First-principles data

| Compound | Space group | Case | Method | Result | experimental value |
|---|---|---|---|---|---|
| rock-salt NbC | Fm-3m | on the lattice of NbN | DFT (PBE) | second-order elastic constant C44 174.4 GPa | unstrained NbC (rock salt, Fm-3m): C44 = 150 GPa (single crystal) |
| GeBi4Te7 | P-3m1 | - | PBE0@PBE | calculated band-gap energy 1.13 eV | band gap = 0.22 eV (0 K) |